Formula	System	Functional	Remark	Result
amorphous SiO$_2$ with 4.1 OH groups/nm²	C atom (in C3H9OSi; bonded to 3 H and Si) of the adsorbed product of the step O-H* + SiHMe(OEt)2 → O-SiHMe(OEt)* + EtOH, areal coverage of 0.69 per square nanometer	r2SCAN ΔSCF on r2SCAN+rVV10 geometries	not checked against measurements; one small patch, and a learned potential made the glass; the surface is metastable, as it has a lower form; the product may have lower forms	core-level C 1s binding-energy shift (relative to C bonded to 3 H and Si in gaseous SiHMe(OEt)2) -0.04 eV; initial-state part of the C 1s shift (relative to C bonded to 3 H and Si in gaseous SiHMe(OEt)2) 0.56 eV; final-state (screening) part of the C 1s shift (relative to C bonded to 3 H and Si in gaseous SiHMe(OEt)2) -0.60 eV
m-hafnium(IV) oxide	(In$_{Hf}$ + F$_{O}$) complex, q = -1, S = 1/2, 3-fold coordinated O site with a mean Hf–O distance of 2.08 Å, approximate C1 symmetry	PBEsol on HSE06 geometries	this charge is never the stable one	net spin on all the F atoms 0.05 electrons; net spin on all the Hf atoms 0.20 electrons; net spin on all the In atoms 0.34 electrons; net spin on all the O atoms 0.41 electrons